DFT results

r2SCAN predicts that a Sr-for-Ca substitution in hexagonal Mg₃Ca (P6₃/mmc, No. 194) (1 of 12 replaced) has a lattice constant a of 6.879 Å, a cell length c of 5.297 Å, a mean dopant-site bond length (CN = 12) of 3.488 Å and a ΔV/V (per-atom volumes) of 0.987 %. r2SCAN predicts that tetragonal Hg₂PoTe (P4/mmm, No. 123) has a lattice constant a of 4.367 Å and a cell length c of 6.171 Å. r2SCAN gives rhombohedral BaSb₂Al₂O₇ (R32, No. 155) a lattice constant a of 5.458 Å and a cell length c of 24.00 Å. PBEsol predicts that a Zn-for-Ni substitution in monoclinic Cu₈Ni₄Sr (C2/m, No. 12) (1 of 8 replaced) has a lattice constant a of 9.675 Å, a lattice parameter b of 8.388 Å, a cell length c of 4.739 Å, a mean dopant-site bond length (CN = 10) of 2.500 Å and a ΔV/V (per-atom volumes) of 1.131 %. r2SCAN gives a Cd-for-Hg substitution (site 2 of 3) in rhombohedral Hg₃MgTe₄ (R3m, No. 160) (16.7% Cd substitution) a lattice constant a of 4.636 Å, a cell length c of 45.18 Å, a mean dopant-site bond length (CN = 4) of 2.840 Å and a ΔV/V (per-atom volumes) of -0.089 %. PBEsol predicts that monoclinic MoV₂BaO₈ (C2/m, No. 12) has a lattice constant a of 9.591 Å, a lattice parameter b of 5.533 Å, a cell length c of 7.076 Å, a mass density of 4.096 g/cm^3, a ⟨dNN⟩ of 1.821 Å and an average bond length from Ba to its 6 closest atoms of 2.810 Å. r²SCAN+D3(BJ) predicts that Bi substituting for Pt (site 3 of 3) in VPt3Se5Te3 (P3m1) (1 in 9) has a lattice constant a of 3.828 Å, a cell length c of 21.80 Å, a mean dopant-site bond length (CN = 6) of 2.893 Å and a ΔV/V (per-atom volumes) of 3.571 %. r2SCAN gives Ni substituting for Cu (next to 6 Al and 6 Cu) in Ag2Cu2Al3 (R3m) (1 in 8) a lattice constant a of 2.828 Å, a cell length c of 44.97 Å, a mean dopant-site bond length (CN = 12) of 2.676 Å and a ΔV/V (per-atom volumes) of -0.701 %. r2SCAN predicts that a P-for-In substitution in tetragonal InAgSe₂ (1 of 10 replaced) has a lattice constant a of 6.145 Å, a cell length c of 11.84 Å, a mean dopant-site bond length (CN = 4) of 2.519 Å and a ΔV/V (per-atom volumes) of -0.501 %. r2SCAN gives S substituting for N in CrMo2CN2 (P-6m2) (1 in 8) (remark: doubtful: the cells may be in different spin or electronic states, so their differences needn't come from the stated change) a lattice constant a of 2.896 Å, a cell length c of 8.350 Å and a ΔV/V (per-atom volumes) of 6.330 %. r²SCAN+D3(BJ) gives a Te-for-Se substitution (3-fold site) in orthorhombic TiSe₅ (Cmcm, No. 63) (5% Te substitution) a lattice constant a of 3.581 Å, a lattice parameter b of 13.54 Å, a cell length c of 12.13 Å, a mean dopant-site bond length (CN = 3) of 2.709 Å and a ΔV/V (per-atom volumes) of 1.453 %. HSE06 predicts that a Fe-for-W substitution in scheelite WCaO₄ (12.5% Fe substitution) has a lattice constant a of 5.240 Å, a cell length c of 11.45 Å, a mean dopant-site bond length (CN = 4) of 1.634 Å and a ΔV/V (per-atom volumes) of -0.447 %. r2SCAN gives a Si-for-Ge substitution in orthorhombic Ni₅CoGe₂ (Pbam, No. 55) (1 of 8 replaced) a lattice constant a of 5.000 Å, a lattice parameter b of 10.01 Å, a cell length c of 3.509 Å, a mean dopant-site bond length (CN = 12) of 2.467 Å and a ΔV/V (per-atom volumes) of -0.718 %. r2SCAN predicts that chalcopyrite GaAgS₂ has a lattice constant a of 5.749 Å, a cell length c of 10.40 Å, a mass density of 4.670 g/cm^3, a ⟨dNN⟩ of 2.353 Å and an average bond length from Ga to its 4 closest atoms of 2.287 Å. Measurements on it find a = 5.75 Å (chalcopyrite, 300 K) and a density of 4.72 g/cm³ (chalcopyrite, X-ray). r2SCAN predicts that Bi substituting for Si in Zr6MnSi2 (P-62m) (25% Bi) has a lattice constant a of 7.588 Å, a cell length c of 3.612 Å, a mean dopant-site bond length (CN = 9) of 3.017 Å and a ΔV/V (per-atom volumes) of 3.675 %. r2SCAN predicts that In substituting for Cd (site 1 of 3) in MgCd3Zn2O6 (Cm) (1 in 6) has a lattice constant a of 18.24 Å, a lattice parameter b of 3.421 Å, a cell length c of 5.294 Å, a mean dopant-site bond length (CN = 4) of 2.134 Å and a ΔV/V (per-atom volumes) of -0.303 %.